Computed values

We ran r²SCAN+rVV10 on the rubidium zirconium telluride Rb4ZrTe4 (P4_2/nmc) and found that its formation energy is -1.24 eV per atom.
When Sc4SiN3 (P63/mmc) is calculated with r²SCAN, the net magnetic moment is 0.00 μB per atom.
We ran r²SCAN on Be_i in hafnium aluminum carbide Hf2Al3C4 (P6_3/mmc) and found that its binding energy of one added Be atom is -2.42 eV, its volume that one added Be atom takes up is 5.7 Å³ and its change of the cell's net moment with one Be atom added is 0.00 μB.
We ran r²SCAN+U on Ba3HoCr4P8O32 (C2) and found that its shear modulus is 40 GPa and its Young's modulus is 101 GPa.
We ran r²SCAN on W5InB18 (P3m1) and found that its shear modulus is 177 GPa and its Young's modulus is 425 GPa.
When SrSb2O4 (C2/m) (scheme: MBD-FI, parts: layers) is calculated with HSE06+TS (on r²SCAN+rVV10's structures), the exfoliation energy in HSE06+TS is 21.4 meV/Å².
We ran r²SCAN+U on LuNiO3 (P21/c) and found that its shear modulus is 92 GPa and its Young's modulus is 239 GPa.
We ran r²SCAN on ScRh36Sn23 intermetallic (R3) and found that its formation energy is -0.36 eV per atom.
When Ga_Ge in ordered GeSe0.25S0.75 (P-1) is calculated with the study of a defect in HSE06 (with r²SCAN+rVV10's lattice and size correction), the defect's donor level by HSE06, below the conduction-band bottom is 1.09 eV, the defect's acceptor level by HSE06, above the valence-band top is 0.56 eV and the defect's deepest level by HSE06, from the nearer band edge is 0.56 eV.
We ran r²SCAN on the tantalum vanadium tungsten silicide TaV2W2Si10 (C2) and found that its volume is 13.2 Å³ per atom.
When NASICON-type NaHf2As3O12 is calculated with r²SCAN+rVV10, the elongation of the equilibrium shape is 1, the flatness of the equilibrium shape is 1.11, the share of the equilibrium shape on its main form of face is 74 %, the mean surface energy of the equilibrium shape is 0.94 J/m², the formation energy of a 5 nm particle is -2.192 eV per atom and the sphericity of the equilibrium shape is 0.87.
When the (110) surface plane of palladium chromium titanium oxide PdCrTiO6 (P4_2nm) is calculated with r²SCAN+U, the adsorption energy of H on an anion is -2.07 eV.